DFT results

* Ti2NbAl8 [Cm]: DFT (PBEsol) (remark: doubtful: it includes the strain energy of another functional's geometry) formation energy referenced to the C2/m phases of Nb3Al8 and Ti3Al8 -5.169 meV atom⁻¹